We ran LAK on r²SCAN geometries on an O atom (bonded to 2 In and 2 Zn; 3.35 Å from the defect) at an O vacancy (charge 0; the missing O was bonded to 2 In and 2 Zn; nearest metals Zn at 2.1 Å, Zn at 2.2 Å, In at 2.3 Å, In at 2.6 Å and Zn at 3.3 Å) in a-InZnO (In:Zn = 1:2) (remark: such values missed their lab check; a learned potential made the glass) and found that its quadrupole coupling C_Q of ¹⁷O is 2.64 MHz. We ran HSE06 hybrid DFT on a complex of a germanium-for-aluminum substitution and a titanium-for-aluminum substitution in wurtzite aluminum nitride [P63mc] (charge +1, spin 1/2, about Cs symmetry, nucleus: Al with 4 N at 1.85 to 1.94 Å, 3.19 Å from the atom with the most spin, mean of 2 alike) (remark: the isotropic part lacks core polarization) and found that its principal ²⁷Al hyperfine value (smallest in size) is 3.54 MHz, its principal ²⁷Al hyperfine value (middle in size) is 4.59 MHz and its principal ²⁷Al hyperfine value (largest in size) is 5.85 MHz. We ran r²SCAN with semicore states on an O atom (bonded to 1 Ga and 3 Zn at 1.87 to 2.04 Å) in a-GaZnO (Ga:Zn = 1:5) (quenched sample no. 7, free of defects) (remark: such values missed their lab check; a learned potential made the glass; the sign means little, as η is near 1) and found that its quadrupole coupling C_Q of ¹⁷O is -1.68 MHz. We ran harmonic transition-state theory on optB88-vdW//rev-vdW-DF2 on the reaction OH* → H* + O* on Ir(100) (remark: the same calculation in rev-vdW-DF2 missed its lab check on barriers) and found that its log10 of the forward rate constant in s⁻¹ (200 °C) is 5.6, its log10 of the forward rate constant in s⁻¹ (300 °C) is 6.9, its log10 of the forward rate constant in s⁻¹ (400 °C) is 7.9 and its log10 of the backward rate constant in s⁻¹ (300 °C, per site at unit coverages) is 6.1. We ran r2SCAN meta-GGA on GaN (hexagonal, P63mc) with 2.78% Zr occupancy on the Ga site (1.2×10²¹ cm⁻³) (neutral dopants arranged periodically, fixed undoped r2SCAN cell, without spin-orbit interaction) (remark: not checked against measurements) and found that its number of free electrons per dopant is 1. When the gas-phase reaction NiCp2 + H2O → NiCp(OH) + CpH is calculated with transition-state theory on CCSD(T)//PBE0-D3(BJ) (remark: not checked against measurements; the program warned about an electronic state; the barrier from the reactants' complex may be much higher), the log10 of the rate per molecule in s⁻¹ under 100 Pa of the co-reactant (200 °C) is -10.9, the log10 of the rate per molecule in s⁻¹ under 100 Pa of the co-reactant (300 °C) is -8.4 and the log10 of the rate per molecule in s⁻¹ under 100 Pa of the co-reactant (400 °C) is -6.6. We ran r2SCAN meta-GGA on a complex of selenium on a lattice site and an interstitial nitrogen atom in diamond cubic silicon [Fd-3m] (global-minimum configuration found for each charge state) and found that its lowest principal value of the elastic dipole (positive if it expands the crystal) (charge +1, Fermi level at the valence band top) is 2.8 eV, its middle principal value of the elastic dipole (positive if it expands the crystal) (charge +1, Fermi level at the valence band top) is 4.3 eV and its highest principal value of the elastic dipole (positive if it expands the crystal) (charge +1, Fermi level at the valence band top) is 20.4 eV. We ran TASK on V_Ga near the interface of Si3N4 on polar Al0.25Ga0.75N surfaces (interface 1 (Si3N4 against metal-polar (0001) Al0.25Ga0.75N), 0.7 Å into Al0.25Ga0.75N, bonded to 4 N) (remark: one site in one model; the same calculation in HSE06 missed its lab check) and found that its effective correlation energy U (charge -1) is 0.68 eV and its effective correlation energy U (charge -2) is 0.54 eV. We ran r²SCAN+rVV10 on a surface Ga atom (bonded to 2 As, and to F and N of the adsorbate; 0.2 Å below the adsorbate-free surface's top heavy atom) beside reacted NF3 (split into FN (on As and Ga) and 2 × F (on Ga)) on clean (110) surface of GaAs (adsorbate coverage of 0.74 per nm²) (remark: other products may be lower) and found that its bond length Ga-As is 2.43 Å, its bond length Ga-F (to the adsorbate) is 1.77 Å and its bond length Ga-N (to the adsorbate) is 2.02 Å. We ran DFT (PBEsol) on randomly distributed substitutional Sb on Cu sites in cubic copper (Cu) [Fm-3m] (defect-to-lattice-site ratio 12.0:100) (remark: the lattice partly rebuilt itself on relaxing; a cell changed shape, which a film might not allow) and found that its shortest distance from Sb to the nearest Sb is 2.90 Å, its shortest distance from Sb to the nearest Cu is 2.44 Å and its shortest distance from Cu to the nearest Cu is 2.33 Å. When the reaction Mo(CH2CHCH2)Cp(CO)2* + H* → MoCp(CO)2* + CH3CHCH2* on Mo(321) is calculated with harmonic transition-state theory on r²SCAN+rVV10//rev-vdW-DF2 (remark: the same calculation in rev-vdW-DF2 missed its lab check on barriers; the saddle is only one stage's, and another may be higher; the barrier may be far too high, as the path may not begin at the reactant's lowest pose; DFT didn't follow the whole path), the log10 of the backward rate constant in s⁻¹ (300 °C, per site at unit coverages) is -2.7. We ran HISS on an O-vacancy–2F complex near the interface of an Al2O3 overlayer on GaN(0001) (Al2O3/GaN interface #2 (N-polar, (000-1)), 1.1 Å on the amorphous Al2O3 side) (remark: one site in one model; the defect moves or rebonds away from this site; not checked against measurements) and found that its binding energy (positive if bound) relative to 2 free F atoms (charge 0 before and after) is 10.72 eV, its binding energy (positive if bound) relative to 2 free F atoms (Fermi level at mid-gap of GaN) is 10.72 eV and its binding energy (positive if bound) relative to 2 free F atoms (Fermi level at the CBM of GaN) is 10.72 eV. When a Ga atom (with a share of the trapped electrons; neighbours O at 1.85, 1.91 and 1.97 Å; nearest metal Ga at 2.40 Å; 1.56 Å from the defect) at an O vacancy with one H 2.2 Å away (charge -1; as H on metal; the missing O was bonded to 2 Ga and 1 Zn; the metals nearest to the vacant site are Ga at 1.4 Å, Ga at 1.6 Å, Zn at 2.4 Å, Ga at 2.7 Å and Zn at 3.1 Å) in a-GaZnO (Ga:Zn = 5:1) is calculated with HSE06 on r²SCAN geometries (remark: such values missed their lab check; a learned potential made the glass; metals trap two of the electrons), the quadrupole coupling C_Q of ⁷¹Ga is -27.4 MHz and the field-gradient asymmetry η is 0.42. We ran r²SCAN on r²SCAN+rVV10 geometries on fluorine-doped 2H-WS2 (P63/mmc) at a doping concentration of 2.3×10²¹ cm⁻³ (6.25% of S sites) (bulk van der Waals crystal, ordered neutral dopants, lattice fixed at undoped-host r2SCAN+rVV10 values, m (Cs) site, without spin-orbit coupling) (remark: not checked against measurements; another form is close in energy, and other methods may prefer it; one dopant per cell can't show mixed charge states) and found that its number of free carriers per dopant in the host's bands is 0.00. When the gas-phase reaction ZnMe(OEt) → ZnHMe + MeCHO is calculated with PBE0-D3(BJ) (remark: not checked against measurements), the activation entropy at 298 K and 1 bar (one step) is 0 J/(mol K). We ran DFT-LDA on perovskite SrTiO3:Nd,Al (6 Nd_Sr + 6 Al_Ti per 8 f.u.) (one quasi-random cell, stress-free, space group Amm2, pseudocubic axes a ≤ b ≤ c) (remark: not checked against measurements) and found that its lattice constant a is 3.738 Å, its lattice constant b is 3.759 Å, its lattice constant c is 3.759 Å, its volume per formula unit is 52.83 Å³, its mean bond angle at the anions that join octahedra is 164.3 degrees and its largest deviation of a cell angle from 90° is 0.5 degrees. When the second transition state in the aqueous cleavage of the Si-N bond of Si(NHSiH3)(NH2)2-NHSiH3 (a cluster model of silicon nitride) by two HF (3 further explicit waters, etchant at 1 mol/L, its parts already together, associative path; at this point: 2 H transfers) is calculated with ωB97M-V/SMD//B3LYP-D4, the Si-N Wiberg bond order (bond to the leaving group) is 0.77, the intrinsic atomic orbital charge on the central Si is 1.77 e and the intrinsic atomic orbital charge on the leaving N is -1.18 e. When the reaction SiH3CH3* → CH3* + SiH3* on Si-terminated PtSi(011) (axes b < a < c) precovered with 3.8 CH3 per nm² (1.58 nm² surface supercell) is calculated with RPBE//rev-vdW-DF2 (remark: the reactant is unbound in this method, so this means little), the activation barrier from the adsorbed reactant is 1.64 eV. When pyridine* on clean Ag(111) (adsorbed without dissociation, 0.87/nm²) is calculated with r²SCAN+rVV10, the shortest bond from adsorbate N to surface Ag is 2.37 Å. We ran r2SCAN meta-GGA on an O atom (bonded to 3 In and 1 Zn; 3.01 Å from the defect) at interstitial H (charge -1; as a hydroxyl; nearest metals In at 2.6 Å, In at 3.0 Å, In at 3.0 Å, In at 3.3 Å and In at 3.3 Å) in a-InZnO (In:Zn = 5:1) (remark: such values missed their lab check; a learned potential made the glass; the structure isn't a minimum in HSE06; it may ionize in a larger cell; metals trap two of the electrons, and in HSE06 such forms are almost never as stable as charge +1; includes a lasting rearrangement of the glass) and found that its quadrupole coupling C_Q of ¹⁷O is 1.37 MHz and its field-gradient asymmetry η is 0.79. We ran HSE06 hybrid DFT on interstitial Fe in monoclinic HfO2 [P21/c] (net spin 2 μB at charge 0 and 1 μB at charge -1) (remark: such barriers missed their lab check, and real ones can be far lower) and found that its classical capture barrier from the configuration-coordinate curves (electron capture at charge 0) is 0.04 eV and its Marcus capture barrier (electron capture at charge 0) is 0.03 eV. When a vanadium-for-titanium substitution in anatase titanium dioxide (spin magnetic moments of 0 and 1 μB in charge states +1 and 0, respectively) is calculated with HISS + one-dimensional multiphonon theory with HSE06 coupling (remark: the carrier changes its orbital on the way; the host also self-traps holes; such values missed their lab check badly, and real capture can be far faster), the direct multiphonon capture cross-section at 300 K (hole capture at charge 0) is 4.5e-20 cm². When Cr_i diffusion in hexagonal tungsten carbide (WC) [P-6m2] is calculated with r2SCAN meta-GGA (remark: not checked against measurements), the migration barrier (within the (001) plane) is 2.92 eV, the upper bound on the migration barrier (in all three dimensions) is 3.64 eV and the solution energy at the highest saddle (against bulk Cr) is 10.82 eV. When an interfacial Si dangling bond (C₃ back-bonds) at nitrided SiO2 on polar 4H-SiC (0.7 Å into the 4H-SiC from interface 1, the Si face, (0001), of 4H-SiC against nitrided SiO2, total charge 0, reaction: Si-H + HCl → Si-Cl + H2) is calculated with r2SCAN meta-GGA (remark: one path at one site in one model; not checked against measurements), the energy of the initial state relative to the neutral passivated site alone and HCl in the gas is 1.38 eV, the energy of the transition state relative to the neutral passivated site alone and HCl in the gas is 2.47 eV and the reaction energy from separated reactants to separated products is -0.51 eV.